Calculated properties

We ran r2SCAN on Ir₅La [P6/mmm] and found that its spin polarisation of the current, negative for the minority spin is 0.00 %, its lowest plasma frequency of any direction is 4.59 eV, its highest plasma frequency of any direction is 6.15 eV, its resistivity times mean free path is 7.8 10⁻¹⁶ Ω m², its resistivity times mean free path, along the best axis is 5.7 10⁻¹⁶ Ω m² and its resistivity times mean free path, along the worst axis is 9.5 10⁻¹⁶ Ω m². We ran r2SCAN on Ta₂Sn₂Sc₂N₃ [P3̄m1] and found that its energy of formation is -1.20 eV/atom. When HfGa₂Ba₄TeO₁₂ [C2/m] is calculated with HSE06, the calculated band gap is 2.85 eV. When Bi23MoAs8Te23Se [P1] is calculated with r²SCAN+rVV10, the density is 7.60 g/cm³, the energy above competing phases is 103 meV/atom and the cohesive energy is 2.79 eV/atom. We ran r²SCAN+U on CdV2O4(OH)2 [Pnma] and found that its density is 4.57 g/cm³ and its energy above competing phases is 32 meV/atom. When NbSe₃Br [P1̄] is calculated with r²SCAN+rVV10, the volume is 26.7 Å³/atom. When Tl₂GdCa [P4/mmm] is calculated with r2SCAN, the largest atomic moment is 7.33 μB, the magnetisation is 0.00 T, the size of the spin polarisation at Fermi level is 0.00 % and the lead of parallel spins over the best other order is -42 meV per magnetic atom. We ran r2SCAN on ordered PbMg₀.₅Zn₃.₅SnO₄ [Cm] and found that its energy of formation is -1.30 eV/atom. We ran r²SCAN+rVV10 on Cd₃₂O₃₁F [Pm3̄m] (without spin polarization) and found that its density is 8.23 g/cm³, its cohesive energy is 3.39 eV/atom and its states at Fermi level is 0.021 per eV per atom. When NaCs₂As [P6₃/mmc] is calculated with r²SCAN+rVV10, the volume is 39.0 Å³/atom. We ran RPBE on the Cd₂Pt₅U (001) surface [P4/mmm] and found that its adsorption energy of H by RPBE is -0.08 eV, its adsorption energy of S by RPBE is -1.31 eV and its adsorption energy of H less that of S by RPBE is 1.23 eV. When Sb₅O₆Cl₃ [R3̄] is calculated with HSE06, the volume is 52.2 Å³/atom. When K2ZrO2(O2) [P-1] is calculated with r2SCAN, the hole self-trapping energy is 1.50 eV, the depth of the self-trapped hole's level is 3.10 eV and the depth of the level of a hole self-trapped on O is 3.10 eV. We ran r2SCAN on the AlGa₂₆NbTi₈BaO₅ (001) surface [I4mm] and found that its surface energy is 0.46 J/m2. We ran r2SCAN on Ir₂Mg₂Lu₃Dy₅ [F4̄3m] and found that its bulk modulus is 62 GPa. We ran r2SCAN on the Ta₄GeC₃ (011̄8) surface [R3̄m] and found that its work function is 3.69 eV.